Calculations on Hf2In5 (space group #127) with DFT-r2SCAN yield a hafnium 5d density of states at the Fermi energy per eV per hafnium atom of 0.96, an indium 5s density of states at the Fermi energy per eV per indium atom of 0.015 and an indium 5p density of states at the Fermi energy per eV per indium atom of 0.23.
With DFT-r2SCAN, we obtain for CrPd6Sn (space group #123) a chromium 3d density of states at the Fermi energy per eV per chromium atom of 1.72, a palladium 4d density of states at the Fermi energy per eV per palladium atom of 0.75, a tin 5s density of states at the Fermi energy per eV per tin atom of 0.079 and a tin 5p density of states at the Fermi energy per eV per tin atom of 0.29.
With r²SCAN+rVV10, we obtain for CaLa2InO (space group P4/mmm) a calcium 3d density of states at the Fermi energy per eV per calcium atom of 0.41, a lanthanum 5d density of states at the Fermi energy per eV per lanthanum atom of 0.80, a lanthanum 4f density of states at the Fermi energy per eV per lanthanum atom of 0.081, an indium 5s density of states at the Fermi energy per eV per indium atom of 0.002, an indium 5p density of states at the Fermi energy per eV per indium atom of 0.054 and an oxygen 2p density of states at the Fermi energy per eV per oxygen atom of 0.028.
Calculations on BaPdGa (space group #57) with DFT-r2SCAN yield a barium 5d density of states at the Fermi energy per eV per barium atom of 0.48, a palladium 4d density of states at the Fermi energy per eV per palladium atom of 0.12, a gallium 4s density of states at the Fermi energy per eV per gallium atom of 0.041 and a gallium 4p density of states at the Fermi energy per eV per gallium atom of 0.41.
With DFT-r2SCAN, we obtain for Sr2NiRh3Sn4 (space group #115) a strontium 4d density of states at the Fermi energy per eV per strontium atom of 0.46, a nickel 3d density of states at the Fermi energy per eV per nickel atom of 0.87, a rhodium 4d density of states at the Fermi energy per eV per rhodium atom of 0.74, a tin 5s density of states at the Fermi energy per eV per tin atom of 0.063 and a tin 5p density of states at the Fermi energy per eV per tin atom of 0.50.
Calculations on Ti2Bi (space group #139) with DFT-r2SCAN yield a titanium 3d density of states at the Fermi energy per eV per titanium atom of 0.81, a bismuth 6s density of states at the Fermi energy per eV per bismuth atom of 0.018 and a bismuth 6p density of states at the Fermi energy per eV per bismuth atom of 0.042.
With DFT-r2SCAN, we obtain for Ba3In2 (space group P43212) a barium 5d density of states at the Fermi energy per eV per barium atom of 0.72, an indium 5s density of states at the Fermi energy per eV per indium atom of 0.014 and an indium 5p density of states at the Fermi energy per eV per indium atom of 0.89.
Calculations on MoFe3Ir12 (space group #123) with DFT-r2SCAN yield a molybdenum 4d density of states at the Fermi energy per eV per molybdenum atom of 0.65, an iron 3d density of states at the Fermi energy per eV per iron atom of 0.56 and an iridium 5d density of states at the Fermi energy per eV per iridium atom of 0.73.
Calculations on ScHfCo10 (space group Pmmm) with DFT-r2SCAN yield a scandium 3d density of states at the Fermi energy per eV per scandium atom of 0.58, a hafnium 5d density of states at the Fermi energy per eV per hafnium atom of 0.68 and a cobalt 3d density of states at the Fermi energy per eV per cobalt atom of 0.77.
With DFT-r2SCAN, we obtain for Mg6MnPt5 (space group Immm) a manganese 3d density of states at the Fermi energy per eV per manganese atom of 0.33 and a platinum 5d density of states at the Fermi energy per eV per platinum atom of 0.11.
Calculations on Zr2CoAl3 (space group R-3m) with DFT-r2SCAN yield a zirconium 4d density of states at the Fermi energy per eV per zirconium atom of 0.97, a cobalt 3d density of states at the Fermi energy per eV per cobalt atom of 0.56 and an aluminum 3p density of states at the Fermi energy per eV per aluminum atom of 0.16.
With DFT-r2SCAN, we obtain for La2Cu3Sn (space group Fmmm) a lanthanum 5d density of states at the Fermi energy per eV per lanthanum atom of 1.10, a lanthanum 4f density of states at the Fermi energy per eV per lanthanum atom of 0.095, a copper 3d density of states at the Fermi energy per eV per copper atom of 0.11, a tin 5s density of states at the Fermi energy per eV per tin atom of 0.023 and a tin 5p density of states at the Fermi energy per eV per tin atom of 0.55.
With r²SCAN+rVV10, we obtain for BiPdTe (space group P213) a bismuth 6s density of states at the Fermi energy per eV per bismuth atom of 0.067, a bismuth 6p density of states at the Fermi energy per eV per bismuth atom of 0.32, a palladium 4d density of states at the Fermi energy per eV per palladium atom of 0.36, a tellurium 5s density of states at the Fermi energy per eV per tellurium atom of 0.033 and a tellurium 5p density of states at the Fermi energy per eV per tellurium atom of 0.53.
With DFT-r2SCAN, we obtain for LuNiAl2 (space group #63) a lutetium 5d density of states at the Fermi energy per eV per lutetium atom of 0.57, a lutetium 4f density of states at the Fermi energy per eV per lutetium atom of 0.002, a nickel 3d density of states at the Fermi energy per eV per nickel atom of 0.25 and an aluminum 3p density of states at the Fermi energy per eV per aluminum atom of 0.25.
With DFT-r2SCAN, we obtain for Ca2YMg6 (space group #191) a calcium 3d density of states at the Fermi energy per eV per calcium atom of 0.89 and an yttrium 4d density of states at the Fermi energy per eV per yttrium atom of 1.84.
With DFT-r2SCAN, we obtain for Mg3Au2Ge (space group #123) a gold 5d density of states at the Fermi energy per eV per gold atom of 0.047, a germanium 4s density of states at the Fermi energy per eV per germanium atom of 0.059 and a germanium 4p density of states at the Fermi energy per eV per germanium atom of 0.49.
With DFT-r2SCAN, we obtain for AgIn2Ga2 (space group P4/mbm) a silver 4d density of states at the Fermi energy per eV per silver atom of 0.061, an indium 5s density of states at the Fermi energy per eV per indium atom of 0.13, an indium 5p density of states at the Fermi energy per eV per indium atom of 0.29, a gallium 4s density of states at the Fermi energy per eV per gallium atom of 0.10 and a gallium 4p density of states at the Fermi energy per eV per gallium atom of 0.37.
Calculations on CaRh4In3 (space group P4/mmm) with DFT-r2SCAN yield a calcium 3d density of states at the Fermi energy per eV per calcium atom of 0.10, a rhodium 4d density of states at the Fermi energy per eV per rhodium atom of 0.19, an indium 5s density of states at the Fermi energy per eV per indium atom of 0.015 and an indium 5p density of states at the Fermi energy per eV per indium atom of 0.11.
With DFT-r2SCAN, we obtain for Ti5Ga2Sn (space group #140) a titanium 3d density of states at the Fermi energy per eV per titanium atom of 0.91, a gallium 4s density of states at the Fermi energy per eV per gallium atom of 0.013, a gallium 4p density of states at the Fermi energy per eV per gallium atom of 0.20, a tin 5s density of states at the Fermi energy per eV per tin atom of 0.005 and a tin 5p density of states at the Fermi energy per eV per tin atom of 0.067.
Calculations on Li2Cu2HfTe4 (space group #12) with r²SCAN+rVV10 yield a copper 3d density of states at the Fermi energy per eV per copper atom of 0.058, a hafnium 5d density of states at the Fermi energy per eV per hafnium atom of 0.33, a tellurium 5s density of states at the Fermi energy per eV per tellurium atom of 0.001 and a tellurium 5p density of states at the Fermi energy per eV per tellurium atom of 0.11.
Calculations on ScHf2Fe (space group Cmcm) with DFT-r2SCAN yield a scandium 3d density of states at the Fermi energy per eV per scandium atom of 0.92, a hafnium 5d density of states at the Fermi energy per eV per hafnium atom of 0.88 and an iron 3d density of states at the Fermi energy per eV per iron atom of 0.54.
With DFT-r2SCAN, we obtain for Y5Ga3 (space group #130) an yttrium 4d density of states at the Fermi energy per eV per yttrium atom of 0.86, a gallium 4s density of states at the Fermi energy per eV per gallium atom of 0.019 and a gallium 4p density of states at the Fermi energy per eV per gallium atom of 0.24.
Calculations on ZrGa2Al6 (space group #12) with DFT-r2SCAN yield a zirconium 4d density of states at the Fermi energy per eV per zirconium atom of 0.87, a gallium 4s density of states at the Fermi energy per eV per gallium atom of 0.045, a gallium 4p density of states at the Fermi energy per eV per gallium atom of 0.20 and an aluminum 3p density of states at the Fermi energy per eV per aluminum atom of 0.19.
Calculations on CaPd2Pt3 (space group #191) with DFT-r2SCAN yield a calcium 3d density of states at the Fermi energy per eV per calcium atom of 0.081, a palladium 4d density of states at the Fermi energy per eV per palladium atom of 0.51 and a platinum 5d density of states at the Fermi energy per eV per platinum atom of 0.65.
With r²SCAN+rVV10, we obtain for Au2HfTe3 (space group #11) a gold 5d density of states at the Fermi energy per eV per gold atom of 0.029, a hafnium 5d density of states at the Fermi energy per eV per hafnium atom of 0.28, a tellurium 5s density of states at the Fermi energy per eV per tellurium atom of 0.004 and a tellurium 5p density of states at the Fermi energy per eV per tellurium atom of 0.091.
Calculations on Ca6LaZn2 (space group #12) with DFT-r2SCAN yield a calcium 3d density of states at the Fermi energy per eV per calcium atom of 0.70, a lanthanum 5d density of states at the Fermi energy per eV per lanthanum atom of 1.27, a lanthanum 4f density of states at the Fermi energy per eV per lanthanum atom of 0.15 and a zinc 3d density of states at the Fermi energy per eV per zinc atom of 0.009.
Calculations on Mg3Co2Si (space group #227) with DFT-r2SCAN yield a cobalt 3d density of states at the Fermi energy per eV per cobalt atom of 0.93 and a silicon 3p density of states at the Fermi energy per eV per silicon atom of 0.21.
With DFT-r2SCAN, we obtain for Ba2Zn4In3Al (space group #115) a barium 5d density of states at the Fermi energy per eV per barium atom of 0.59, a zinc 3d density of states at the Fermi energy per eV per zinc atom of 0.011, an indium 5s density of states at the Fermi energy per eV per indium atom of 0.040, an indium 5p density of states at the Fermi energy per eV per indium atom of 0.55 and an aluminum 3p density of states at the Fermi energy per eV per aluminum atom of 0.43.
Calculations on VMoNi (space group #129) with DFT-r2SCAN yield a vanadium 3d density of states at the Fermi energy per eV per vanadium atom of 1.00, a molybdenum 4d density of states at the Fermi energy per eV per molybdenum atom of 0.29 and a nickel 3d density of states at the Fermi energy per eV per nickel atom of 0.45.
Calculations on RhAu5 (space group #8) with DFT-r2SCAN yield a rhodium 4d density of states at the Fermi energy per eV per rhodium atom of 1.35 and a gold 5d density of states at the Fermi energy per eV per gold atom of 0.10.
With DFT-r2SCAN, we obtain for La2Rh3 (space group #64) a lanthanum 5d density of states at the Fermi energy per eV per lanthanum atom of 0.44, a lanthanum 4f density of states at the Fermi energy per eV per lanthanum atom of 0.060 and a rhodium 4d density of states at the Fermi energy per eV per rhodium atom of 1.00.
With DFT-r2SCAN, we obtain for BaMg2Rh (space group Cmcm) a barium 5d density of states at the Fermi energy per eV per barium atom of 0.86 and a rhodium 4d density of states at the Fermi energy per eV per rhodium atom of 0.48.